Computed values

## InAl5Sb2As4 [Pm, #6]
TPSS results
remark: doubtful: it includes the strain energy of another functional's geometry
energy of mixing from InAl5Sb6 and InAl5As6 in the Pm structure: 35.98 meV/atom